First-principles data

Crystal & System & Theory & Remark & Surface energy σ (mean of both faces, relative to the crystal and free H2O at 0 K) [J m⁻²] & Binding energy per adsorbed H$_2$O relative to the pristine film (negative for favorable binding) [eV] \\
\hline
freestanding (-111)-oriented monoclinic HfO$_2$ (P21/c) thin film with a thickness of 3 cation layers & with 4 H2O taken up on each face per 44 Å² cell & HSE06 on r2SCAN+rVV10 geometries & the same calculation in r2SCAN+rVV10 missed its lab check & -0.31 & -0.977 \\
a free-standing (011) film of 8 cation layers cut from antipolar orthorhombic (Pbca) ZrO2 & indexed on a 10.1 × 5.3 × 5.1 Å cell, with 6 H2O taken up on each face per 74 Å² cell & r2SCAN on r2SCAN+rVV10 geometries & the same calculation in r2SCAN+rVV10 missed its lab check & -0.16 & -1.432 \\